Calculated properties

| formula | symmetry | system | method | remark | result |
|---|---|---|---|---|---|
| MgPbSe2 | P-3m1, no. 164 | - | N12-SX | - | CBM effective mass 0.26 m₀ |
| GaAl2P2Sb | I-4m2 | - | PBEsol+D3(BJ) | - | harmonic average of the effective mass of holes over crystal directions 0.223 m₀ |
| Ca3Ta2O8 | C2/m, no. 12 | - | DFT (r2SCAN) | doubtful: two programs disagree under PBEsol | average distance from each atom to its closest neighbor 1.945 angstrom; lattice constant a 10.44 angstrom; b 5.918 angstrom; c-axis length 6.686 angstrom; ∠(a, c) of the conventional cell 113.2 degrees; Ta-site bond length averaged over the 4 nearest neighbours 1.852 angstrom |
| Cu2CdSnSTe3 | Cm, no. 8 | at 2 GPa | hybrid DFT (HSE06) | - | calculated direct band gap 0.866 eV |
| Mn6InGaC2 | Fm-3m, no. 225 | ε_[001] = +2%, uniaxial | DFT-LDA | - | average DOS within approximately ±0.2 eV of the Fermi level 1.215 states/eV per atom; spin polarization P close to the Fermi level -38.21 %; maximum spin magnetic moment on a single atom 2.508 μB |
| IrCu | P4/nmm, no. 129 | - | DFT (PBEsol) | - | elastic stiffness constant C13 199.3 GPa; elastic stiffness constant C33 261.3 GPa; elastic stiffness constant C44 150.8 GPa; Poisson's ratio (Voigt–Reuss–Hill average) 0.296; longitudinal wave velocity of the polycrystalline aggregate 4.915 km s⁻¹; polycrystalline shear wave velocity 2.647 km s⁻¹ |
| LiZrRuAs | F-43m, no. 216 | - | MN12-SX | - | calculated energy band gap 1.45 eV |
| Rb2AuAgSe2 | C2/m, no. 12 | - | optB88-vdW | - | minimum optical phonon frequency ω_min at the Γ point (imaginary modes negative) 17.05 cm^-1 |
| Ba2SrRuO6 | R-3, no. 148 | - | DFT (r2SCAN) | not the ground state | minimum optical phonon frequency ω_min at the Γ point (imaginary modes negative) 40.25 cm^-1 |
| Cu2GeSSe2 | Cmc2_1, no. 36 | under biaxial strain of +2.4% in the (010) plane, other dimensions fixed | hybrid DFT (HSE06) | - | calculated direct band gap 0.912 eV; strain-induced change in total energy 10.99 meV atom⁻¹; average in-plane normal stress (+ tensile, − compressive) 3.337 GPa |
| AuPt2Sn | P4/mmm | - | PET-OMat-S (machine-learned potential) | without LO-TO splitting | highest optical phonon frequency at Γ 146 cm^-1 |
| Sr2La2O2Te3 | C2/m, no. 12 | - | MS0 | - | harmonic average of the effective mass of holes over crystal directions 0.426 m₀ |
| TiAl3-type Pd3In | I4/mmm | - | WC | - | average DOS within approximately ±0.2 eV of the Fermi level 0.436 states/eV per atom; Fermi-surface average of v_F 6.059 10⁵ m/s |
| NiSiO3 | R-3 | -0.75% uniaxial strain along [0001] | SCAN | - | calculated energy band gap 2.87 eV |
| TaRu3 | Pm-3m, no. 221 | - | DFT (r2SCAN) | - | bulk resistivity at room temperature 12.7 μΩ cm |
| YHfNi4Ga2 | P-6m2 | - | SOGGA | - | average DOS within approximately ±0.2 eV of the Fermi level 0.648 states/eV per atom |